Computed values

At the r2SCAN level, monoclinic Pd₅Ag [No. 12] shows a density of states within about 0.2 eV of the Fermi level of 1.605 states/eV per atom.

According to SG4, PdPt2Sb2 [R-3m] (+1% uniaxial strain along [11-20]) has a volume of 19.4 Å³/atom.

At the LDA level, trigonal TaPt₂SSe₅ [No. 156] shows a formation energy of -0.53 eV/atom.

At the TPSS level, trigonal Sr₂CoZnO₂S₂ [No. 156] shows a largest spin moment on one atom of 2.208 μB.

At the PBEsol level, KCu4S3 [P4/mmm] (-1% biaxial strain in the (001) plane) shows a density of states within about 0.2 eV of the Fermi level of 0.441 states/eV per atom, an energy relative to the unstrained cell of 0.660 meV/atom and a mean in-plane stress, positive in tension of -0.746 GPa.

According to HSE06, tetragonal TiW₃Co₈ [No. 115] has a theoretical band gap of 0.00 eV.

According to PBEsol, tetragonal Eu₃MgPt₄ [No. 123] has a magnetic moment of 2.52 μB/atom.

According to MS0, RaO [P63/mmc] has an electron effective mass of 0.25 m_e.